{"compound": "MoTaSe2S2", "space_group": "#187", "system": "2/2 superlattice", "method": "rev-vdW-DF2", "remark": "doubtful", "density of states within about 0.4 eV of the Fermi level [states/eV per atom]": 0.361}
{"compound": "ordered TiMo0.5W0.5SeS", "space_group": "#156", "system": "2/2 superlattice", "method": "GGA-PBE", "density of states within about 0.4 eV of the Fermi level [states/eV per atom]": 0.736}